Calculated properties

skutterudite TbRu4P12 by DFT-r2SCAN => interband part of Im ε(ω) at a photon energy of 3 eV 13, interband part of Im ε(ω) at a photon energy of 5 eV 17
Fe4Pd5Au (P4/mmm) by DFT-r2SCAN => interband part of Im ε(ω) at a photon energy of 0.5 eV 47, interband part of Im ε(ω) at a photon energy of 0.75 eV 29, interband part of Im ε(ω) at a photon energy of 1 eV 24, interband part of Im ε(ω) at a photon energy of 1.25 eV 24, interband part of Im ε(ω) at a photon energy of 1.5 eV 24, interband part of Im ε(ω) at a photon energy of 2 eV 20
Mg3Pd12Zn (P4/mmm) by DFT-r2SCAN => interband part of Im ε(ω) at a photon energy of 3 eV 10, interband part of Im ε(ω) at a photon energy of 5 eV 4.5
Ag2AuBi (P4/mmm) by DFT-r2SCAN => interband part of Im ε(ω) at a photon energy of 3 eV 9.0, interband part of Im ε(ω) at a photon energy of 5 eV 5.8
RuAgAs (P4/nmm) by DFT-r2SCAN => interband part of Im ε(ω) at a photon energy of 0.5 eV 15, interband part of Im ε(ω) at a photon energy of 0.75 eV 12, interband part of Im ε(ω) at a photon energy of 1 eV 9.5, interband part of Im ε(ω) at a photon energy of 1.25 eV 9.9, interband part of Im ε(ω) at a photon energy of 1.5 eV 13, interband part of Im ε(ω) at a photon energy of 2 eV 31
Sr2CuAu4Al3 (P-4m2) by DFT-r2SCAN => interband part of Im ε(ω) at a photon energy of 0.5 eV 87, interband part of Im ε(ω) at a photon energy of 0.75 eV 52, interband part of Im ε(ω) at a photon energy of 1 eV 39, interband part of Im ε(ω) at a photon energy of 1.25 eV 29, interband part of Im ε(ω) at a photon energy of 1.5 eV 24, interband part of Im ε(ω) at a photon energy of 2 eV 13
WRh2Cu (Pmmn) by DFT-r2SCAN => interband part of Im ε(ω) at a photon energy of 3 eV 29, interband part of Im ε(ω) at a photon energy of 5 eV 10
Hf6Sn2Si (P-62m) by DFT-r2SCAN => interband part of Im ε(ω) at a photon energy of 3 eV 11, interband part of Im ε(ω) at a photon energy of 5 eV 8.1
La3Sn4 (Cmcm) by DFT-r2SCAN => interband part of Im ε(ω) at a photon energy of 0.5 eV 26, interband part of Im ε(ω) at a photon energy of 0.75 eV 28, interband part of Im ε(ω) at a photon energy of 1 eV 30, interband part of Im ε(ω) at a photon energy of 1.25 eV 30, interband part of Im ε(ω) at a photon energy of 1.5 eV 27, interband part of Im ε(ω) at a photon energy of 2 eV 21
Pd4Cu2Au5 (C2/m) by DFT-r2SCAN => interband part of Im ε(ω) at a photon energy of 3 eV 11, interband part of Im ε(ω) at a photon energy of 5 eV 5.3
Sc4Ni2PtCu (R-3m) by DFT-r2SCAN => interband part of Im ε(ω) at a photon energy of 0.5 eV 98, interband part of Im ε(ω) at a photon energy of 0.75 eV 31, interband part of Im ε(ω) at a photon energy of 1 eV 18, interband part of Im ε(ω) at a photon energy of 1.25 eV 13, interband part of Im ε(ω) at a photon energy of 1.5 eV 9.5, interband part of Im ε(ω) at a photon energy of 2 eV 7.0
Lu2CoGa8 (P4/mmm) by DFT-r2SCAN => interband part of Im ε(ω) at a photon energy of 0.5 eV 41, interband part of Im ε(ω) at a photon energy of 0.75 eV 34, interband part of Im ε(ω) at a photon energy of 1 eV 40, interband part of Im ε(ω) at a photon energy of 1.25 eV 41, interband part of Im ε(ω) at a photon energy of 1.5 eV 33, interband part of Im ε(ω) at a photon energy of 2 eV 33
BaMg4AgIn2 (R-3m) by DFT-r2SCAN => interband part of Im ε(ω) at a photon energy of 3 eV 10, interband part of Im ε(ω) at a photon energy of 5 eV 1.8
Mg8In5Ga (I-4) by DFT-r2SCAN => interband part of Im ε(ω) at a photon energy of 0.5 eV 188, interband part of Im ε(ω) at a photon energy of 0.75 eV 132, interband part of Im ε(ω) at a photon energy of 1 eV 89, interband part of Im ε(ω) at a photon energy of 1.25 eV 58, interband part of Im ε(ω) at a photon energy of 1.5 eV 38, interband part of Im ε(ω) at a photon energy of 2 eV 19
ScMn2Al (P4mm) by DFT-r2SCAN => interband part of Im ε(ω) at a photon energy of 3 eV 11, interband part of Im ε(ω) at a photon energy of 5 eV 8.6
Sr3Ag9Al2 (Immm) by DFT-r2SCAN => interband part of Im ε(ω) at a photon energy of 0.5 eV 106, interband part of Im ε(ω) at a photon energy of 0.75 eV 66, interband part of Im ε(ω) at a photon energy of 1 eV 45, interband part of Im ε(ω) at a photon energy of 1.25 eV 24, interband part of Im ε(ω) at a photon energy of 1.5 eV 18, interband part of Im ε(ω) at a photon energy of 2 eV 12